Compound & System & Theory & Remark & Dissociation energy at 0 K [eV] \\
\hline
the gas-phase dissociation PBr⁺ → P + Br⁺ & - & ωB97M-V//ωB97X-D3(BJ) & not checked against measurements & 5.60 \\
the gas-phase dissociation BFBr2⁺ → BFBr⁺ + Br & - & ωB97M-V//ωB97X-D3(BJ) & not checked against measurements & 1.20 \\
gas-phase fragmentation of the SnF⁻ anion to Sn⁻ and atomic F & - & ωB97M-V//ωB97X-D3(BJ) & not checked against measurements & 4.86 \\
reaction C$_4$F$_{10}$⁺(g) → CF$_3$CFCF$_2$CF$_3$(g) + F⁺(g) & parent molecule: decafluorobutane & ωB97M-V//ωB97X-D3(BJ) & not checked against measurements & 10.32 \\
gas-phase reaction ZrClBr⁻ → ZrBr + Cl⁻ & - & ωB97M-V//ωB97X-D3(BJ) & not checked against measurements; a ground state's spin is unsure & 3.36 \\
HfCl$_3$(NH$_3$)⁺ → HfCl$_3$⁺ + NH$_3$ (gas phase) & - & ωB97M-V//ωB97X-D3(BJ) & not checked against measurements & 2.95 \\
gas-phase dissociation SiF(NMe2)2⁺ → Si(NMe2)2⁺ + F & - & ωB97M-V//ωB97X-D3(BJ) & not checked against measurements & 6.35 \\
gas-phase dissociation CF3CF=CH2⁺ → CF3CCH2 + F⁺ & parent molecule: 2,3,3,3-tetrafluoropropene & ωB97M-V//ωB97X-D3(BJ) & not checked against measurements & 12.12 \\
gas-phase dissociation SbCl2(OMe)⁻ → SbCl2⁻ + OCH3 & - & ωB97M-V//ωB97X-D3(BJ) & not checked against measurements; a ground state's spin is unsure & 2.64 \\
the gas-phase dissociation AlMe2(hfac)⁺ → AlMe2⁺ + hfac & hfac: hexafluoroacetylacetonato & ωB97M-V//ωB97X-D3(BJ) & not checked against measurements & 3.24 \\
gas-phase cleavage of the parent ion OsF$_2$⁺ into the fragment ion OsF⁺ and atomic F & - & ωB97M-V//ωB97X-D3(BJ) & not checked against measurements & 4.05 \\
gas-phase dissociation InCl(NMe3)⁺ → In(NMe3) + Cl⁺ & - & ωB97M-V//ωB97X-D3(BJ) & not checked against measurements & 9.84 \\
the gas-phase dissociation TiCl2(NMe2)⁻ → TiCl(NMe2) + Cl⁻ & - & ωB97M-V//ωB97X-D3(BJ) & not checked against measurements & 2.53 \\
reaction SiHF⁺(g) → SiH(g) + F⁺(g) & - & ωB97M-V//ωB97X-D3(BJ) & not checked against measurements & 14.20 \\
the gas-phase dissociation Ir(Me-amd)(CO)2⁻ → Ir(CO)2⁻ + Me-amd & Me-amd: N,N'-dimethylacetamidinato & ωB97M-V//ωB97X-D3(BJ) & not checked against measurements & 2.60 \\
gas-phase dissociation InMe2I⁻ → InMeI + CH3⁻ & - & ωB97M-V//ωB97X-D3(BJ) & not checked against measurements & 3.59 \\